Calculated properties

crystal & symmetry & system & method & remark & result \\
\hline
hexagonal TlMgY & P6$_{3}$mc, No. 186 & - & DFT-r2SCAN & - & formation energy -0.4 eV/atom \\
orthorhombic MnZn$_{3}$O$_{4}$ & Pmc2$_{1}$, No. 26 & - & r2SCAN+U+rVV10 & - & density 5.42 g/cm³; energy above competing phases 12 meV/atom \\
LuSi & Cmcm & - & DFT-r2SCAN & - & formation energy -0.8 eV/atom \\
rhombohedral Ru$_{9}$WV$_{2}$ & R3m, No. 160 & - & DFT-r2SCAN & - & volume 14 Å³/atom \\
triclinic Fe$_{3}$CuNa$_{2}$O$_{8}$ & P1, No. 1 & - & DFT-r2SCAN & - & formation energy -1.4 eV/atom \\
Rb3Co2O5 & Ama2 & - & r2SCAN+U & the magnetic order is undecided & magnetisation 0.06 T; lead of parallel spins over the best other order -329.3 meV per magnetic atom \\
tetragonal Ir$_{5}$VSc$_{2}$B$_{2}$ & P4/mbm, No. 127 & - & DFT-PBE & - & formation energy -0.8 eV/atom \\
monoclinic copper(II) metaphosphate & C2/c, No. 15 & - & DFT-PBEsol & - & formation energy -1.8 eV/atom \\
orthorhombic VOClF & Ima2, No. 46 & - & r2SCAN+U & - & theoretical band gap 1.5 eV \\
hexagonal Zn$_{4}$PtTm & P6$_{3}$/mmc, No. 194 & (0001) slab & PET-MAD, on a structure that it relaxed and DFT didn't & - & adsorption energy of H by a learned potential, which relaxed the structure -0.59 eV; adsorption energy of CO by a learned potential, which relaxed the structure -0.91 eV; adsorption energy of H less that of CO by a learned potential, which relaxed the structure 0.32 eV \\
orthorhombic bismuth oxysulfide & Cmce, No. 64 & - & r2SCAN+D4 & - & formation energy -1.1 eV/atom \\
trigonal Cr$_{2}$AgLiO$_{4}$ & P$\bar{3}$m1, No. 164 & - & DFT-r2SCAN & - & net magnetic moment 0.0 μB/atom \\